Task: estimate the r2SCAN result for monoclinic CdCu₂SiTeS₃ (space group Cm).
Answer: mean phonon frequency (Cu) 110 cm-1, mean phonon frequency (Cd) 94 cm-1, mean phonon frequency (Si) 360 cm-1, mean phonon frequency (Te) 124 cm-1 and mean phonon frequency (S) 265 cm-1

Task: estimate the r2SCAN result for Ag2AuAlF6 (space group C2/m).
Answer: mean phonon frequency (Ag) 97 cm-1, mean phonon frequency (Au) 96 cm-1, mean phonon frequency (Al) 443 cm-1 and mean phonon frequency (F) 307 cm-1

Q: What does r²SCAN+rVV10 give for Bi2ZnF12 (space group P-1)?
A: The mean phonon frequency (Bi) is 151 cm-1, the mean phonon frequency (Zn) is 186 cm-1 and the mean phonon frequency (F) is 295 cm-1.

Task: estimate the r²SCAN+rVV10 result for C10H22MgO2 (space group C2/c).
Answer: mean phonon frequency (Mg) 301 cm-1, mean phonon frequency (H) 1638 cm-1, mean phonon frequency (C) 747 cm-1 and mean phonon frequency (O) 552 cm-1

Q: What does r2SCAN give for monoclinic SrMg₃P₄O₁₄ (space group P2₁/c)?
A: The mean phonon frequency (Sr) is 122 cm-1, the mean phonon frequency (Mg) is 309 cm-1, the mean phonon frequency (P) is 652 cm-1 and the mean phonon frequency (O) is 532 cm-1.

Q: What does r²SCAN+rVV10 give for Cs2Se3 (space group Cmc21)?
A: The mean phonon frequency (Cs) is 58 cm-1 and the mean phonon frequency (Se) is 117 cm-1.

Task: estimate the r2SCAN result for orthorhombic InLiSiO₄ (space group Pnma).
Answer: mean phonon frequency (Li) 311 cm-1, mean phonon frequency (In) 176 cm-1, mean phonon frequency (Si) 584 cm-1 and mean phonon frequency (O) 487 cm-1

Q: What does r²SCAN+rVV10 give for gamma-AgMgSb?
A: The mean phonon frequency (Mg) is 180 cm-1, the mean phonon frequency (Ag) is 103 cm-1 and the mean phonon frequency (Sb) is 110 cm-1.

Q: What does r2SCAN give for orthorhombic AlLu₃O₆ (space group Cmc2₁)?
A: The mean phonon frequency (Lu) is 139 cm-1, the mean phonon frequency (Al) is 482 cm-1 and the mean phonon frequency (O) is 450 cm-1.

Task: estimate the r2SCAN result for orthorhombic Ti₂PbO₅ (space group Pmmn).
Answer: mean phonon frequency (Pb) 69 cm-1, mean phonon frequency (Ti) 348 cm-1 and mean phonon frequency (O) 407 cm-1

Q: What does r²SCAN+rVV10 give for Hg3CdS4 (space group I-42m)?
A: The mean phonon frequency (Hg) is 55 cm-1, the mean phonon frequency (Cd) is 97 cm-1 and the mean phonon frequency (S) is 242 cm-1.

Q: What does r2SCAN give for beta-AlCaF₅?
A: The mean phonon frequency (Ca) is 237 cm-1, the mean phonon frequency (Al) is 459 cm-1 and the mean phonon frequency (F) is 315 cm-1.

Q: What does r²SCAN+U give for orthorhombic RuFeY₂O₇ (space group Imma)?
A: The mean phonon frequency (Y) is 163 cm-1, the mean phonon frequency (Fe) is 240 cm-1, the mean phonon frequency (Ru) is 255 cm-1 and the mean phonon frequency (O) is 426 cm-1.

Q: What does r2SCAN give for monoclinic HfLa₂CaO₆ (space group P2₁/c)?
A: The mean phonon frequency (Ca) is 258 cm-1, the mean phonon frequency (La) is 128 cm-1, the mean phonon frequency (Hf) is 161 cm-1 and the mean phonon frequency (O) is 373 cm-1.

Q: What does r2SCAN give for tetragonal Fe₂ErB₂ (space group I4/mmm)?
A: The mean phonon frequency (Er) is 130 cm-1, the mean phonon frequency (Fe) is 259 cm-1 and the mean phonon frequency (B) is 453 cm-1.

Task: estimate the r2SCAN result for triclinic SnRb₄O₄ (space group P1̄).
Answer: mean phonon frequency (Rb) 84 cm-1, mean phonon frequency (Sn) 188 cm-1 and mean phonon frequency (O) 329 cm-1

Task: estimate the r2SCAN result for SrAl2H2 (space group P-3m1).
Answer: mean phonon frequency 493 cm-1, Debye temperature of the mean phonon frequency 945 K, widest phonon gap 595 cm-1, zero point energy 91.6 meV/atom and isochoric specific heat at 298 K 0.584 J/(g K)

Q: What does r2SCAN give for hexagonal Lu₃Se₄O₁₂F (space group P6₃)?
A: The mean phonon frequency (Lu) is 128 cm-1, the mean phonon frequency (Se) is 268 cm-1, the mean phonon frequency (O) is 435 cm-1 and the mean phonon frequency (F) is 299 cm-1.

Q: What does r2SCAN give for tetragonal ordered Mg₂Ge₀.₅Si₀.₅ (space group P4/mmm)?
A: The mean phonon frequency (Mg) is 219 cm-1, the mean phonon frequency (Ge) is 152 cm-1 and the mean phonon frequency (Si) is 254 cm-1.

Q: What does r2SCAN give for D022 Pt₃V?
A: The mean phonon frequency (V) is 198 cm-1 and the mean phonon frequency (Pt) is 122 cm-1.

Q: What does r²SCAN+rVV10 give for InAsTe3 (space group P21/m)?
A: The mean phonon frequency (In) is 95 cm-1, the mean phonon frequency (As) is 118 cm-1 and the mean phonon frequency (Te) is 93 cm-1.

Q: What does r²SCAN+rVV10 give for orthorhombic VBa₃S₅ (space group Pnma)?
A: The mean phonon frequency (Ba) is 83 cm-1, the mean phonon frequency (V) is 292 cm-1 and the mean phonon frequency (S) is 203 cm-1.

Q: What does r2SCAN give for orthorhombic SnScCuS₄ (space group Imma)?
A: The mean phonon frequency is 206 cm-1, the Debye temperature of the mean phonon frequency is 396 K, the widest phonon gap is 0 cm-1, the zero point energy is 38.4 meV/atom and the isochoric specific heat at 298 K is 0.447 J/(g K).

Task: estimate the r2SCAN result for alpha-cristobalite SiO₂ (space group P4₁2₁2).
Answer: mean phonon frequency (Si) 611 cm-1 and mean phonon frequency (O) 543 cm-1

Task: estimate the r2SCAN result for BaSrZn2O2Se2 (space group P3m1).
Answer: mean phonon frequency (Ba) 101 cm-1, mean phonon frequency (Sr) 127 cm-1, mean phonon frequency (Zn) 150 cm-1, mean phonon frequency (O) 371 cm-1 and mean phonon frequency (Se) 136 cm-1

Task: estimate the r²SCAN+rVV10 result for hexagonal SrBa₂I₆ (space group P6̄2m).
Answer: mean phonon frequency (Ba) 71 cm-1, mean phonon frequency (Sr) 89 cm-1 and mean phonon frequency (I) 71 cm-1

Task: estimate the r²SCAN+rVV10 result for K4Y3SbSe8 (space group R-3m).
Answer: mean phonon frequency (K) 124 cm-1, mean phonon frequency (Y) 139 cm-1, mean phonon frequency (Sb) 100 cm-1 and mean phonon frequency (Se) 128 cm-1

Task: estimate the r²SCAN+rVV10 result for rhombohedral DyNaSe₂ (space group R3̄m).
Answer: mean phonon frequency (Na) 149 cm-1, mean phonon frequency (Dy) 104 cm-1 and mean phonon frequency (Se) 138 cm-1

Q: What does r²SCAN+rVV10 give for monoclinic ordered Hg₀.₅Cd₀.₅Te (space group Cm)?
A: The mean phonon frequency (Hg) is 58 cm-1, the mean phonon frequency (Cd) is 94 cm-1 and the mean phonon frequency (Te) is 108 cm-1.

Q: What does r2SCAN give for Ti₄AlN₃ MAX phase?
A: The mean phonon frequency (Al) is 255 cm-1, the mean phonon frequency (Ti) is 289 cm-1 and the mean phonon frequency (N) is 557 cm-1.

Q: What does r2SCAN give for tetragonal CuBi₂O₄ (space group I4cm)?
A: The mean phonon frequency (Bi) is 111 cm-1, the mean phonon frequency (Cu) is 228 cm-1 and the mean phonon frequency (O) is 406 cm-1.

Q: What does r2SCAN give for monoclinic RbC₄N₅ (space group P2₁/c)?
A: The mean phonon frequency (Rb) is 72 cm-1, the mean phonon frequency (C) is 846 cm-1 and the mean phonon frequency (N) is 616 cm-1.